tetragonal CaTiO3 (space group I4/mcm), -2% (001) biaxial strain by PBE → strain-induced change in total energy 9.061 meV/atom, average of the two in-plane principal stresses (tension taken as positive) -6.414 GPa
calcite-type ZnCO3, [1-100] axis strained uniaxially by +1% by PBEsol → strain-induced change in total energy 0.488 meV/atom, uniaxial stress (+ tensile, − compressive) 1.868 GPa
Au3Cu5Sb8 (space group P-3m1), -1% biaxial strain in the (0001) plane by MACE-MPA-0 (machine-learned potential) → strain-induced change in total energy 1.499 meV/atom, average of the two in-plane principal stresses (tension taken as positive) -1.095 GPa
InSe (space group I4/mcm), under uniaxial strain of -3% in the [001] direction, other dimensions fixed by MACE-MPA-0 (machine-learned potential) → strain-induced change in total energy 5.847 meV/atom, uniaxial stress (+ tensile, − compressive) -2.148 GPa
trigonal Mg3Sb2, -0.5% (11-20) biaxial strain by r2SCAN → strain-induced change in total energy 0.349 meV/atom, average of the two in-plane principal stresses (tension taken as positive) -0.419 GPa
ordered W0.5Mo0.5SSe (space group P-6m2), +3% (0001) biaxial strain, out-of-plane dimension fixed by PET-OMat-S+D3(BJ) (machine-learned potential) → strain-induced change in total energy 25.36 meV/atom, average of the two in-plane principal stresses (tension taken as positive) 6.880 GPa
FeI2, sheet, -1% uniaxial strain along a shortest lattice vector by SevenNet-l3i5 (machine-learned potential) → strain-induced change in total energy 3.268 meV/atom, uniaxial stress as force per unit width (positive for tension) -0.772 N/m
RuNiSi4 (space group P4/mmm), +3% (110) biaxial strain, out-of-plane dimension fixed by SevenNet-l3i5 (machine-learned potential) (remark: doubtful: it relaxed to a cell whose proportions differ from the given one's by over 8%) → strain-induced change in total energy 25.12 meV/atom, average of the two in-plane principal stresses (tension taken as positive) 8.914 GPa
ordered Cd0.5Zn0.5Se0.5Te0.5 (space group P3m1), -0.5% (0001) biaxial strain by PET-OMat-S (machine-learned potential) → strain-induced change in total energy 0.332 meV/atom, average of the two in-plane principal stresses (tension taken as positive) -0.356 GPa
In3BAs4 (space group Pm), [010] axis strained uniaxially by +3% by PBE → strain-induced change in total energy 4.536 meV/atom, uniaxial stress (+ tensile, − compressive) 1.926 GPa
Cd2AsCl (space group P3m1), +2% (0001) biaxial strain, out-of-plane dimension fixed by PBE → strain-induced change in total energy 6.492 meV/atom, average of the two in-plane principal stresses (tension taken as positive) 1.551 GPa
Na2Sr2CS (space group P-6), +1.5% uniaxial strain along [0001] by PBEsol → strain-induced change in total energy 0.949 meV/atom, uniaxial stress (+ tensile, − compressive) 0.956 GPa
ordered Ge0.25Si0.75 (space group P-4m2), +1.2% (100) biaxial strain by PBEsol → strain-induced change in total energy 3.521 meV/atom, average of the two in-plane principal stresses (tension taken as positive) 2.271 GPa
CoNiZnSn (space group P4mm), +2.4% (001) biaxial strain by PET-OMat-S (machine-learned potential) → strain-induced change in total energy 7.825 meV/atom, average of the two in-plane principal stresses (tension taken as positive) 3.906 GPa
ordered Co2Hf0.5Zr0.5Si2 (space group C2/m), -0.75% (100) biaxial strain by PET-OMAD-S (machine-learned potential) → strain-induced change in total energy 1.463 meV/atom, average of the two in-plane principal stresses (tension taken as positive) -2.431 GPa
ordered Hf0.4Zr0.6C (space group R-3m), [1-100] axis strained uniaxially by -1% by PET-OMAD-S (machine-learned potential) → strain-induced change in total energy 1.311 meV/atom, uniaxial stress (+ tensile, − compressive) -3.345 GPa
TiF2Cl2 (space group Cmmm), +0.5% (010) biaxial strain by r2SCAN+D3(BJ) → strain-induced change in total energy 0.390 meV/atom, average of the two in-plane principal stresses (tension taken as positive) 0.846 GPa
HfSeTe, nanosheet, under an in-plane biaxial strain of +3% by PET-OMat-S (machine-learned potential) → strain-induced change in total energy 16.00 meV/atom, mean normal membrane stress (tension positive) 1.899 N/m
tetragonal PbTiO3 (space group P4mm), +0.8% (001) biaxial strain by PBEsol+U → strain-induced change in total energy 1.109 meV/atom, average of the two in-plane principal stresses (tension taken as positive) 1.879 GPa
In6P5As (space group Cm), -2% uniaxial strain along [001] by GFN1-xTB (tight binding) → strain-induced change in total energy 2.184 meV/atom, uniaxial stress (+ tensile, − compressive) -1.306 GPa
ordered Hf0.25Zr0.5Ti0.25O2 (space group Cm), under uniaxial strain of +2.25% in the [100] direction, other dimensions fixed by PBE → strain-induced change in total energy 4.212 meV/atom, uniaxial stress (+ tensile, − compressive) 4.592 GPa
ordered Mo0.75W0.25S2, nanosheet, under an in-plane biaxial strain of +1.6% by Stillinger-Weber (force field) → strain-induced change in total energy 6.001 meV/atom, mean normal membrane stress (tension positive) 2.048 N/m
Cs2Cu2TiSe4 (space group P42/mcm), -2% biaxial strain in the (001) plane by PET-MAD-S 1.6 (machine-learned potential) → strain-induced change in total energy 3.854 meV/atom, average of the two in-plane principal stresses (tension taken as positive) -1.129 GPa
Tl2Ba2CuO6 (space group I4/mmm), [001] axis strained uniaxially by -1% by PET-OMAD-S (machine-learned potential) → strain-induced change in total energy 0.440 meV/atom, uniaxial stress (+ tensile, − compressive) -0.905 GPa
HfTa4C5 (space group R-3m), +1% (0001) biaxial strain by PET-OMAD-S (machine-learned potential) → strain-induced change in total energy 3.236 meV/atom, average of the two in-plane principal stresses (tension taken as positive) 4.609 GPa
TaMoCo6 (space group P-6m2), -2.25% (0001) biaxial strain by PET-OMat-S (machine-learned potential) → strain-induced change in total energy 19.59 meV/atom, average of the two in-plane principal stresses (tension taken as positive) -12.48 GPa
LiTaO3 (space group R-3c), under uniaxial strain of -2.25% in the [1-100] direction, other dimensions fixed by PW91 → strain-induced change in total energy 4.938 meV/atom, uniaxial stress (+ tensile, − compressive) -6.705 GPa
YbMg2Bi2 (space group P-3m1), +2.4% (0001) biaxial strain by SevenNet-0 (machine-learned potential) → strain-induced change in total energy 3.784 meV/atom, average of the two in-plane principal stresses (tension taken as positive) 0.810 GPa
ordered CdS0.8Se0.2 (space group Cm), +2% (010) biaxial strain by Stillinger-Weber (force field) → strain-induced change in total energy 8.218 meV/atom, average of the two in-plane principal stresses (tension taken as positive) 2.495 GPa
CuPt-ordered GaP0.5As0.5, [11-20] axis strained uniaxially by -1% by PBE → strain-induced change in total energy 0.887 meV/atom, uniaxial stress (+ tensile, − compressive) -1.200 GPa
Fe2Ni (space group I4/mmm), -0.8% biaxial strain in the (001) plane by MACE-MPA-0 (machine-learned potential) → strain-induced change in total energy 1.008 meV/atom, average of the two in-plane principal stresses (tension taken as positive) -1.776 GPa
Hf3Mo2WC3N3 (space group P31m), -2% biaxial strain in the (0001) plane by MACE-MPA-0 (machine-learned potential) → strain-induced change in total energy 14.10 meV/atom, average of the two in-plane principal stresses (tension taken as positive) -10.46 GPa